Computed values

HSE06-D3(BJ)//r²SCAN+rVV10 gives the etch step *In + *OH + HF(g) → *In-F + H2O(g) (HF turning OH into H2O, with its F going to In) on amorphous InGaZnO₄ with an OH coverage of 6.9 nm⁻² (1.16 nm² supercell) (remark: not checked against measurements; a higher saddle may lie on the way; one patch of a glass that a learned potential made; the saddle covers only a later part of the step; the saddle covers only part of the step; the surface is metastable, as it has a lower form) an energy barrier of the back reaction from the adsorbed products of 0.10 eV. B2GP-PLYP-D3(BJ)//ωB97X-D3(BJ) gives the gas-phase dissociation SiF2(OtBu) → SiF2 + OtBu (remark: not checked against measurements) a bond dissociation energy at 0 K of 3.04 eV. transition-state theory on HSE06-D3(BJ)//r²SCAN+rVV10 gives HfI4 adsorbed on methylated amorphous SiO₂ with 2.8 Si-CH₃/nm² and 1.4 OH/nm² (model of SiOCH) (surface cell area 1.45 nm²) (remark: not checked against measurements; one patch of a glass that a learned potential made; the slab may have a lower form) an activation energy for molecular desorption from the Arrhenius equation at 250 °C of 1.17 eV, a log10 of the molecular desorption rate constant in s⁻¹ at 150 °C of 3.9, a log10 of the molecular desorption rate constant in s⁻¹ at 250 °C of 6.6, a log10 of the molecular desorption rate constant in s⁻¹ at 350 °C of 8.4 and a log10 of the molecular desorption rate constant in s⁻¹ at 450 °C of 9.7. ωB97X-D3(BJ) gives gaseous PtCl3⁺ (singlet, cation of: platinum trichloride) a center–ligand internuclear distance R(Pt–Cl) of 2.111 Å and a θ(Cl–Pt–Cl) of 120 deg. r2SCAN predicts that Mo impurity in WN [Pm-3m] (chemical potentials bounded by the elemental phases or spontaneous vacancy formation, competing compounds not considered) (remark: not checked against measurements; this route is in doubt) has an equilibrium E_a for interstitial diffusion from the ground-state site, W-rich of 5.90 eV and an equilibrium E_a for interstitial diffusion from the ground-state site, N-rich of 6.86 eV. r2SCAN predicts that an O vacancy near the interface of orthorhombic Hf0.5Zr0.5O2(100) on amorphous SiO2 (5.7 Å into the orthorhombic Hf0.5Zr0.5O2 from interface 2, at a site bonded to 2 Hf + 1 Zr) (remark: one site in one model; a metastable level in HSE06; the defect moves or rebonds away from this site; a nearby site is lower; a lower state of another sort isn't counted; the same calculation in HSE06 missed its lab check) has a CTL (+2/+1) relative to the o-Hf₀.₅Zr₀.₅O₂ VBM of 4.40 eV. r2SCAN gives Sc-doped wurtzite GaN with Sc on 16.7% of cation sites (zero external stress, single Ga₄₀Sc₈N₄₈ SQS cell, concerted ferroelectric switching via layered hexagonal geometry) (remark: the same calculation in r2SCAN+rVV10 missed its lab check; real films switch at far lower fields) an intrinsic coercive field from the maximum slope of the switching path, forward of 30.9 MV/cm and an E_c,int from the path's maximum slope, backward direction of 30.9 MV/cm. r²SCAN+rVV10 predicts that HfCl4 adsorbed on a full inhibitor layer of acetylacetone (enol) (bound by Hacac → C5H7O2* + ½ H2; 2.7 per nm²), less one molecule per cell, on clean tungsten (110) surface (surface cell area 1.48 nm²) has a nearest-neighbour distance from the molecule's Cl to surface W of 2.52 Å, a nearest-neighbour distance from the molecule's Hf to surface W of 2.81 Å, a height of the precursor Hf atom above the topmost heavy atom of the undisturbed layer of -0.9 Å and a total Bader charge of the adsorbed molecule of -0.73 e. r²SCAN on r²SCAN+rVV10 geometries predicts that a surface Ni atom (bonded to 6 Al and 4 Ni, and to Si of the adsorbate; 0.2 Å below the adsorbate-free surface's top heavy atom) beside intact adsorbed Si(OEt)4 on pristine NiAl (110) facet (surface coverage 1.08 nm⁻²) (remark: partly dissociated, with a bond stretched by over 18%) has a Bader atomic charge q(Ni) in the electronic ground state of -2.02 e and a net Bader charge of the core-ionized nickel atom, core-hole charge included of -1.25 e. HSE06 on r²SCAN geometries predicts that Al substituting for Si at the 90° Si-core basal Shockley partial in SiC [P6₃mc] (4H polytype, Burgers vector 1/3⟨1-100⟩, line along ⟨11-20⟩, glide plane (0001), core structure: glide set, with the double-period reconstruction, one defect per 12.3 Å of line) (remark: not checked against measurements) has a most stable charge state at the dislocation core with the Fermi level at mid-gap of -1 e, a thermodynamically stable defect charge state in bulk, midgap Fermi level of -1 e and a (+1/-1) transition level above the bulk valence band maximum for the defect at the dislocation core of 1.20 eV. PBE0-D3(BJ)//ωB97X-D3(BJ) predicts that the gas-phase reaction SiCl3(CH2CH2CH3) + HOSiH2OSiH2OH → SiCl2(CH2CH2CH3)(OSiH2OSiH2OH) + HCl (second reactant: a molecular model of a pair of neighbouring silanols; surface modeled: silica) (remark: not checked against measurements) has a H(products) − H(reactants) at 298 K of -39.8 kJ/mol. CCSD(T)//ωB97X-D3(BJ) predicts that the H⁻ + SiBr₂⁺ ion-pair channel of gas-phase SiHBr₂ under electron impact (remark: not checked against measurements) has a thermochemical reaction threshold ΔE(0 K) of 10.55 eV.